1. In4YSc3N8 (space group P3m1), -1% biaxial strain in the (11-20) plane: r²SCAN strain normal to the (11-20) plane 1.080 %
2. InCrO3 (space group R3c), -2% biaxial strain in the (11-20) plane: GGA-PBE strain normal to the (11-20) plane 1.701 %
3. Sn4GeSTe4 (space group R3m), +1% biaxial strain in the (11-20) plane: GGA-PBE strain normal to the (11-20) plane -0.606 %
4. Hf2Si3C5 (space group P3m1), +1% biaxial strain in the (11-20) plane: GGA-PBEsol strain normal to the (11-20) plane -0.589 %